Task: estimate the PBE+D3(BJ) result for Al2TeSe [R3m].
Answer: E_f -0.44 eV/atom